Simulation summary

[PET-OMat-S+D3(BJ) (machine-learned potential)] Hg3AsSe3SI (#186), two-dimensional crystal, 1 monolayer: cleavage energy Ecl = 0.40 J m-2
[rVV10] MnNiCl2Br2 (#12), two-dimensional crystal, 1 monolayer: cleavage energy Ecl = 0.26 J m-2
[PBE+D3(BJ)] YLuCl6 (#5), two-dimensional crystal, 1 monolayer: cleavage energy Ecl = 0.16 J m-2
[DFT-LDA] 3R-MoS2 (R3m), sheet, 1 layer: cleavage energy Ecl = 0.21 J m-2
[SevenNet-l3i5+D3(BJ) (machine-learned potential)] Hf2SnS6 (#12), two-dimensional crystal, 2-layer: cleavage energy Ecl = 0.38 J m-2
[PET-OMAD-S+D3(BJ) (machine-learned potential)] 3R-MoSSe (#160), two-dimensional crystal, 4-layer: cleavage energy Ecl = 0.94 J m-2
[rev-vdW-DF2] WMoS4 (Pmmn), sheet, 1 layer: cleavage energy Ecl = 0.37 J m-2
[PBE+D3(BJ)] AuBiAsCl (#160), two-dimensional crystal, 2-layer: cleavage energy Ecl = 0.55 J m-2
[rev-vdW-DF2] PbSe (#63), two-dimensional crystal, 4-layer: cleavage energy Ecl = 0.44 J m-2
[rev-vdW-DF2] WSSe (#44), two-dimensional crystal, 2-layer: cleavage energy Ecl = 0.42 J m-2
[rev-vdW-DF2] Mo3Se5Te (Cm), sheet, 1 layer: cleavage energy Ecl = 0.35 J m-2
[PET-MAD-S 1.6+D3(BJ) (machine-learned potential)] ordered MoSe1.5Te0.5 (#26), two-dimensional crystal, 2-layer: cleavage energy Ecl = 0.45 J m-2